DFT results

At the PW91 level, ordered PdSe0.75S1.25 (R3) (biaxially strained by +1.6% in the (0001) plane) shows a density of states within about 0.4 eV of the Fermi level of 0.581 states/eV per atom. At the PET-MAD-S 1.6 (machine-learned potential) level, ordered Mg0.5Zn0.5O (Pmn21) shows a lowest optical phonon at the zone centre (negative if imaginary) of 79.24 cm⁻¹. According to r2SCAN meta-GGA, fcc Fe (Fm-3m) (remark: not the ground state) has a density of states at the Fermi level of 0.760 states/eV per atom, a mean Fermi velocity of 4.624 10⁵ m/s, a spin polarisation near the Fermi level of -66.15 % and a largest spin moment on one atom of 2.923 μB. Experimentally, it has an ordered moment of 0.7 μB (γ, for Fe, neutron diffraction). According to Stillinger-Weber (force field), ordered Cd0.75Zn0.25S (P-43m) has a volume of 23.5 Å³/atom.